First-principles data

| crystal | system | method | remark | valence band edge Ev relative to the vacuum above the top surface [eV] | CBM energy referenced to the top-surface vacuum level [eV] |
|---|---|---|---|---|---|
| parallel-aligned GeI2 homobilayer with AbC/AbC registry | sites lettered from the bottom, anions in capitals | rev-vdW-DF2 | not checked against measurements | -5.985 | -3.954 |